DFT results

| formula | theory | remark | result |
|---|---|---|---|
| single Al adatom on 3% biaxially tensile-strained Co(0001) | r2SCAN+rVV10 | not checked against measurements | surface migration energy by the hopping mechanism, easiest direction 0.153 eV |
| zirconium adatom on tantalum (100) | RPBE | the same calculation in r2SCAN+rVV10 missed its lab check on barriers; functionals disagree on its spin | surface migration energy by the hopping mechanism, easiest direction 0.462 eV |
| one Co atom adsorbed on two Ni monolayers grown pseudomorphically on Cu(100) | DFT-PBEsol | not checked against measurements; the added element's arrangement is assumed | surface migration energy by the hopping mechanism, easiest direction 0.868 eV; adatom–surface atom exchange barrier, E_ex 0.685 eV |
| a single Ti adatom on Ru(10-10) | DFT-PBEsol | the same calculation in r2SCAN+rVV10 missed its lab check on barriers | surface migration energy by the hopping mechanism, easiest direction 0.100 eV; surface migration energy by the hopping mechanism, second easiest direction 0.960 eV |
| magnesium adatom on silver (100) | r2SCAN+rVV10 | this method missed its lab check on barriers | surface migration energy by the hopping mechanism, easiest direction 0.359 eV; adatom–surface atom exchange barrier, E_ex 0.611 eV |
| chromium adatom on palladium (100) | RPBE | the same calculation in r2SCAN+rVV10 missed its lab check on barriers; the slab's magnetism may be an artefact | surface migration energy by the hopping mechanism, easiest direction 0.713 eV; adatom–surface atom exchange barrier, E_ex 0.340 eV |
| Au/RuO2(110) (single adatom, bare surface) | rev-vdW-DF2 | the same calculation in r2SCAN+rVV10 missed its lab check on barriers | surface migration energy by the hopping mechanism, easiest direction 0.278 eV |
| a single Fe adatom on bare WC(0001), ending in W | r2SCAN+rVV10 | this method missed its lab check on barriers | surface migration energy by the hopping mechanism, easiest direction 0.278 eV |
| hydrogen adatom on iridium (110) | DFT-PBEsol | the same calculation in r2SCAN+rVV10 missed its lab check on barriers | surface migration energy by the hopping mechanism, easiest direction 0.153 eV; surface migration energy by the hopping mechanism, second easiest direction 0.351 eV |
| a single Al adatom on W(110) under 3% of biaxial compression | RPBE | not checked against measurements | surface migration energy by the hopping mechanism, easiest direction 0.499 eV |
| iridium adatom on osmium (0001) | RPBE | the same calculation in r2SCAN+rVV10 missed its lab check on barriers | surface migration energy by the hopping mechanism, easiest direction 0.639 eV |
| single tantalum adatom on gold (111) subjected to 1.5% in-plane biaxial compression | r2SCAN+rVV10 | not checked against measurements; the adatom is metastable, as it's lower once it enters or rearranges the surface | surface migration energy by the hopping mechanism, easiest direction 0.049 eV; adatom–surface atom exchange barrier, E_ex 0.054 eV |
| a single Fe adatom on Ni(100) | r2SCAN+rVV10 | this method missed its lab check on barriers | surface migration energy by the hopping mechanism, easiest direction 0.728 eV; adatom–surface atom exchange barrier, E_ex 1.210 eV |
| single Al self-adatom on Al(111) under 3% biaxial tension | RPBE | not checked against measurements | surface migration energy by the hopping mechanism, easiest direction 0.056 eV |
| single Cu adatom on monolayer h-BN under 1.5% of biaxial tension | r2SCAN+rVV10 | this method missed its lab check on barriers | surface migration energy by the hopping mechanism, easiest direction 0.149 eV |